DFT results

Within DD-r2SCAN, Ni on Y's site in cubic Y2O3 (Ia-3) (on the Y site with 6 O neighbours at a mean 2.28 Å, net spin 2 μB at charge -1 and 1 μB at charge -2, in a metastable form at charge -2) (remark: the host also self-traps holes; such values missed their lab check) is found to have a vertical emission energy for radiative hole capture at charge state -2 of 3.90 eV.